With r²SCAN, we obtain for the nitrogen-vacancy pair (NO–VO) in rutile GeO₂ in P4₂/mnm, #136 (charge +4, C1 but nearly Cs symmetry, atom: the defect's N, with 1 O and 2 Ge as neighbours) an Einstein frequency along the stiffest axis (all other atoms fixed) of 956 cm⁻¹, a ν̃_E (intermediate-stiffness axis, all other atoms fixed) of 898 cm⁻¹ and an Einstein-oscillator wavenumber ν̃_E for one atom vibrating along its axis of smallest force constant in an otherwise rigid lattice of 216 cm⁻¹.

Calculations on chlorine replacing oxygen (ClO) in monoclinic ZrO₂ in P2₁/c, #14 (charge -1, at a 3-fold site of O, C1 symmetry, atom: the defect's Cl, with 3 Zr and 8 O as neighbours) with r²SCAN yield an Einstein frequency along the stiffest axis (all other atoms fixed) of 429 cm⁻¹, a ν̃_E (intermediate-stiffness axis, all other atoms fixed) of 271 cm⁻¹ and an Einstein-oscillator wavenumber ν̃_E for one atom vibrating along its axis of smallest force constant in an otherwise rigid lattice of 186 cm⁻¹.

With r²SCAN, we obtain for a phosphorus-on-indium antisite defect (PIn) in InP (charge +1, Td symmetry, atom: the defect's P, with 4 P as neighbours) (remark: the structure changed as it relaxed; the cell may be too small) an Einstein frequency along the stiffest axis (all other atoms fixed) of 265 cm⁻¹, a ν̃_E (intermediate-stiffness axis, all other atoms fixed) of 264 cm⁻¹ and an Einstein-oscillator wavenumber ν̃_E for one atom vibrating along its axis of smallest force constant in an otherwise rigid lattice of 263 cm⁻¹.

With r²SCAN, we obtain for the indium-silicon pair (InGa–SiGa) in GaN (charge +1, C1 symmetry, atom: the defect's Si, with 4 N as neighbours) an Einstein frequency along the stiffest axis (all other atoms fixed) of 556 cm⁻¹, a ν̃_E (intermediate-stiffness axis, all other atoms fixed) of 545 cm⁻¹ and an Einstein-oscillator wavenumber ν̃_E for one atom vibrating along its axis of smallest force constant in an otherwise rigid lattice of 526 cm⁻¹.

With r²SCAN, we obtain for the vacancy-hydrogen pair (V(Ca)–Hᵢ) in CaF₂ in Fm3̄m, #225 (charge -1, C2v symmetry, atom: the defect's H, with 2 F and 1 Ca as neighbours) an Einstein frequency along the stiffest axis (all other atoms fixed) of 1399 cm⁻¹, a ν̃_E (intermediate-stiffness axis, all other atoms fixed) of 1232 cm⁻¹ and an Einstein-oscillator wavenumber ν̃_E for one atom vibrating along its axis of smallest force constant in an otherwise rigid lattice of 1177 cm⁻¹.

With PBEsol at r²SCAN's lattice, we obtain for Hf on Al's site next to Si on Al's site in rhombohedral LaAlO3 in R-3c (charge +2, C1 symmetry, atom: the defect's Si, with 6 O as neighbours) an Einstein frequency along the stiffest axis (all other atoms fixed) of 520 cm⁻¹.

Calculations on the vacancy-hydrogen pair (V(Ga)–Hᵢ) in GaAs (charge -2, C3v symmetry, atom: the defect's H, with 1 As as neighbours) with r²SCAN yield an Einstein frequency along the stiffest axis (all other atoms fixed) of 2152 cm⁻¹, a ν̃_E (intermediate-stiffness axis, all other atoms fixed) of 523 cm⁻¹ and an Einstein-oscillator wavenumber ν̃_E for one atom vibrating along its axis of smallest force constant in an otherwise rigid lattice of 519 cm⁻¹.

With r²SCAN, we obtain for the calcium-silicon pair (CaY–SiY) in cubic Y₂O₃ in Ia3̄, #206 (charge 0, C1 symmetry, atom: the defect's Si, with 4 O as neighbours) an Einstein frequency along the stiffest axis (all other atoms fixed) of 612 cm⁻¹, a ν̃_E (intermediate-stiffness axis, all other atoms fixed) of 570 cm⁻¹ and an Einstein-oscillator wavenumber ν̃_E for one atom vibrating along its axis of smallest force constant in an otherwise rigid lattice of 555 cm⁻¹.

With r²SCAN, we obtain for the nitrogen-phosphorus pair (NO–PSi) in zircon-type ZrSiO₄ (charge 0, Cs symmetry, atom: the defect's N, with 1 P, 2 Zr and 2 O as neighbours) an Einstein frequency along the stiffest axis (all other atoms fixed) of 1047 cm⁻¹, a ν̃_E (intermediate-stiffness axis, all other atoms fixed) of 556 cm⁻¹ and an Einstein-oscillator wavenumber ν̃_E for one atom vibrating along its axis of smallest force constant in an otherwise rigid lattice of 373 cm⁻¹.

With r²SCAN, we obtain for the oxygen-silicon pair (OAs–SiAl) in AlAs (charge 0, C3v symmetry, atom: the defect's O, with 3 Al as neighbours) an Einstein frequency along the stiffest axis (all other atoms fixed) of 448 cm⁻¹, a ν̃_E (intermediate-stiffness axis, all other atoms fixed) of 447 cm⁻¹ and an Einstein-oscillator wavenumber ν̃_E for one atom vibrating along its axis of smallest force constant in an otherwise rigid lattice of 310 cm⁻¹.

Calculations on Al on Zn's site next to a vacancy of Zn in wurtzite ZnO in P63mc (charge -1, C1 symmetry, atom: the defect's Al, with 4 O as neighbours) with r²SCAN (remark: the defect has a further local mode, which wasn't calculated) yield an Einstein frequency along the stiffest axis (all other atoms fixed) of 561 cm⁻¹, a ν̃_E (intermediate-stiffness axis, all other atoms fixed) of 490 cm⁻¹ and an Einstein-oscillator wavenumber ν̃_E for one atom vibrating along its axis of smallest force constant in an otherwise rigid lattice of 475 cm⁻¹.

With r²SCAN, we obtain for the magnesium-silicon pair (MgHf–SiHf) in polar orthorhombic HfO₂ in Pca2₁, #29 (charge -3, C1 symmetry, atom: the defect's Si, with 3 O as neighbours) an Einstein frequency along the stiffest axis (all other atoms fixed) of 550 cm⁻¹, a ν̃_E (intermediate-stiffness axis, all other atoms fixed) of 540 cm⁻¹ and an Einstein-oscillator wavenumber ν̃_E for one atom vibrating along its axis of smallest force constant in an otherwise rigid lattice of 427 cm⁻¹.

With HSE06 at r²SCAN's lattice, we obtain for interstitial Al in diamond cubic Si in Fd-3m (charge +2, Td symmetry, atom: the defect's Al, with 10 Si as neighbours) a highest local vibrational mode (LVM) frequency with only this atom allowed to move (64-site supercell, single-k-point sampling) of 275 cm⁻¹.

Calculations on nitrogen replacing oxygen (NO) in hexagonal La₂O₃ (charge +4, at a 4-fold site of O, C1 but nearly Cs symmetry, atom: the defect's N, with 2 O and 4 La as neighbours) with r²SCAN yield an Einstein frequency along the stiffest axis (all other atoms fixed) of 860 cm⁻¹, a ν̃_E (intermediate-stiffness axis, all other atoms fixed) of 703 cm⁻¹ and an Einstein-oscillator wavenumber ν̃_E for one atom vibrating along its axis of smallest force constant in an otherwise rigid lattice of 230 cm⁻¹.

With r²SCAN, we obtain for the boron-vacancy pair (BSi–VO) in hafnon (HfSiO₄) (charge 0, Cs symmetry, atom: the defect's B, with 3 O as neighbours) an Einstein frequency along the stiffest axis (all other atoms fixed) of 1078 cm⁻¹, a ν̃_E (intermediate-stiffness axis, all other atoms fixed) of 958 cm⁻¹ and an Einstein-oscillator wavenumber ν̃_E for one atom vibrating along its axis of smallest force constant in an otherwise rigid lattice of 582 cm⁻¹.

Calculations on B on Si's site next to Sc on Si's site in 4H-SiC in P63mc (4H polytype, charge 0, C1 symmetry, atom: the defect's B, with 4 C as neighbours) with r²SCAN yield an Einstein frequency along the stiffest axis (all other atoms fixed) of 787 cm⁻¹, a ν̃_E (intermediate-stiffness axis, all other atoms fixed) of 708 cm⁻¹ and an Einstein-oscillator wavenumber ν̃_E for one atom vibrating along its axis of smallest force constant in an otherwise rigid lattice of 528 cm⁻¹.